Q: What does LDA give for CdHgO₂ [Pmmn, #59] (remark: doubtful: it includes the strain energy of another functional's geometry)?
A: The alloy formation enthalpy from the Pnma parent compounds HgO and CdO is 75.20 meV per atom.